First-principles data

Within MS-PBEl, NdPdSb2 (P4/nmm) is found to have a mean density of states in a window of roughly ±0.4 eV centred on E_F of 1.180 states/eV per atom, a spin polarization near E_F of 49.54 % and a maximum atom-resolved spin moment of 2.817 μ_B.
Within DFT-PBEsol, tin at the gallium position (Sn(Ga)) in C1 Ga1 Hf2 (R3m) (substitution level 1/7) is found to have a mean density of states in a window of roughly ±0.4 eV centred on E_F of 0.331 states/eV per atom.
A neutral platinum antisite on the rhodium site (Pt(Rh)) in Ga4 Pt1 Rh1 (P4/mmm) (calculated in a cell of 48 atoms) was studied in r2SCAN+SOC (remark: doubtful), where its mean density of states in a window of roughly ±0.4 eV centred on E_F equals 0.423 states/eV per atom.
Hafnium at the titanium position (Hf(Ti)) (site 2 of 2) in D024 TiPt3 (P63/mmc) (substitution level 1/8) was studied in DFT-r2SCAN, where its mean density of states in a window of roughly ±0.4 eV centred on E_F equals 0.453 states/eV per atom.